Computed values

Within DD-PBE0 on HSE06 geometries, a pair made of In incorporated on the Ga sublattice and Be incorporated on the Ga sublattice in gallium nitride (charge 0, spin 1/2, about C1 symmetry, nucleus: Ga with 4 N at 1.93 to 1.95 Å, 1.94 Å from the atom with the most spin) is found to have a C$_{Q}$(⁶⁹Ga) of 14.0 MHz and a net unpaired spin inside the atomic Voronoi polyhedron of -0.005 electrons.